MgZn2-type Re2Y, (10-10) face, slab thickness = 14.1 Å | r2SCAN | WF: 3.18 eV
24R-SiC, N-on-C substitution (site 7 of 8), with 4.17% nitrogen | PBEsol | lattice constant a: 3.077 Å | c lattice constant: 60.31 Å | mean distance between the dopant and its 4 nearest neighbours: 1.901 Å | relative variation of the volume per atom: -0.501 %
Na3As-type Na3Sb, (0001) face, slab thickness = 14.3 Å | SCAN (remark: doubtful: it includes the strain energy of another functional's geometry) | specific surface energy: 0.31 J/m2
Be3Zn3Se3Te2S [P31m] | RPBE | atomic volume: 22.5 Å³ per atom